DFT results

Ti substituting for Si at the Σ3 (112)[1-10] symmetric tilt grain boundary in fluorite CoSi2, 0.96 solute atoms per nm² by r2SCAN → minimum Ti-Co distance 2.34 Å, minimum Ti-Si distance 2.48 Å, q_Bader(Ti solute) 1.41 e, normal expansion relative to the clean grain boundary 0.03 Å